DFT results

| Formula | Space group | Method | Remark | Magnetic moment [μB/atom] |
|---|---|---|---|---|
| Sn5Ga3Cu3Ir8Ta8 | R3m | r2SCAN meta-GGA | - | 0.00 |
| barium gadolinium scandium oxide Ba16GdSc15O40 | P1 | r2SCAN meta-GGA | the magnetic order is undecided | 0.10 |